When Ac2SbTe (space group P4/mmm) is calculated with r2SCAN+rVV10, the mass per unit volume is 7.71 g cm⁻³, the formation energy ΔEcp relative to the most competing phases is 8 meV per atom, the E_coh is 4.92 eV/atom and the electronic DOS g(EF) is 0.37 per eV per atom.

We ran DFT-r2SCAN on a (100) slab of Ca2ThMoO4(PO4)2 (space group I4_1/amd) and found that its ionisation energy is 7.33 eV.